First-principles data

amorphous InGaZnO4, O atom (neighbours Ga at 1.85 Å (which has 4 O), In at 2.05 Å (5 O), Zn at 2.09 Å (5 O); 2.68 Å from the defect) at an O vacancy (charge +2; the missing O was bonded to 1 In, 1 Ga and 1 Zn; nearest metals Ga at 2.3 Å, In at 2.5 Å, Zn at 2.7 Å, Ga at 2.7 Å and Ga at 3.2 Å) / HSE06 ΔSCF on r²SCAN geometries (remark: not checked against measurements; a learned potential made the glass; without the cell's charged background, about 0.2 eV higher per unit of positive charge) / O 1s core-level binding energy shift relative to the O average in the defect-free film 0.22 eV
non-crystalline SiO2 carrying 4.1 Si-CH3 terminations per nm² of surface, surface Si atom (bonded to 3 O, and to O of the adsorbate; 1.1 Å below the adsorbate-free surface's top heavy atom) beside reacted acetylacetone (enol) (turned into C6H11O2 (with CH3 from the slab, on Si)), adsorption density 0.69 nm⁻² / r²SCAN+rVV10 (remark: one small patch, and a learned potential made the glass; other products may be lower) / shortest Si–O bond length 1.62 Å / maximum bond distance r_max(Si–O) 1.64 Å / surface–adsorbate Si–O bond length 1.61 Å